## TiZr2O6 (space group P-3m1)
MACE-MPA-0 (machine-learned potential) results
formation energy from the elements: -3.3 eV per atom

## B1-MoN
r²SCAN results
remark: doubtful: it includes the strain energy of another functional's geometry
formation energy from the elements: -0.1 eV per atom
lab value: MoN (phase not stated): formation enthalpy = -70 kJ/mol, or -0.363 eV/atom

## PtZr (space group Pm-3m)
GGA-PBEsol results
formation energy from the elements: -0.9 eV per atom
lab value: PtZr (Cmcm): formation enthalpy = -190 kJ/mol

## MnCoB (space group Pnma)
GGA-PBEsol results
remark: not the ground state
formation energy from the elements: -0.4 eV per atom

## Pb6S5Se (space group C2/m)
PET-OMat-S (machine-learned potential) results
formation energy from the elements: -0.6 eV per atom

## AuCu3-type YTl3 (space group Pm-3m)
GGA-PBE results
formation energy from the elements: -0.2 eV per atom

## ZrGe2SiO8 (space group P2/m)
GGA-PBE results
formation energy from the elements: -2.1 eV per atom

## NbZr3Si2Ge2 (space group Pm)
GGA-PBE results
formation energy from the elements: -0.7 eV per atom

## Pd4SiGe3 (space group Pm)
PET-OMat-S (machine-learned potential) results
formation energy from the elements: -0.5 eV per atom

## Li4BaSe2I2 (space group P4/mmm)
GGA-PBEsol results
formation energy from the elements: -1.4 eV per atom

## Pd4Al3Si (space group R3)
GGA-PBE results
formation energy from the elements: -0.8 eV per atom

## TiSi3C4 (space group P3m1)
LDA results
formation energy from the elements: -0.2 eV per atom

## CdZnNb2S7 (space group C2)
GGA-PBEsol results
formation energy from the elements: -0.6 eV per atom

## La2CoCuSb4 (space group P-4m2)
GGA-PBE results
formation energy from the elements: -0.7 eV per atom

## Ba2ZrTiO6 (space group Fm-3m)
GGA-PBEsol results
formation energy from the elements: -3.3 eV per atom

## InGaSe2 (space group P3m1)
rev-vdW-DF2 results
formation energy from the elements: -0.5 eV per atom

## CuBiSe2 (space group R3m)
PET-OMat-S (machine-learned potential) results
formation energy from the elements: -0.1 eV per atom
lab value: CuBiSe2 (phase not stated): formation enthalpy = -105.9 kJ/mol (298 K, EMF)

## YGaAl2N4 (space group P3m1)
PET-MAD-S 1.6 (machine-learned potential) results
formation energy from the elements: -1.3 eV per atom

## HfGeTi2S8 (space group Pmm2)
rVV10 results
formation energy from the elements: -1.1 eV per atom

## In6Se5S (space group Cm)
PBE+D3(BJ) results
formation energy from the elements: -0.5 eV per atom

## RbAu4In6 (space group P-6m2)
PBEsol+D3 results
remark: doubtful: it includes the strain energy of another functional's geometry
formation energy from the elements: -0.3 eV per atom

## NbMo2CN2 (space group P3m1)
SevenNet-0 (machine-learned potential) results
formation energy from the elements: -0.4 eV per atom

## BaZnSbF (space group P4/nmm)
SevenNet-0 (machine-learned potential) results
formation energy from the elements: -1.8 eV per atom

## B2NP (space group Cm)
revPBE results
remark: doubtful: it includes the strain energy of another functional's geometry
formation energy from the elements: -0.2 eV per atom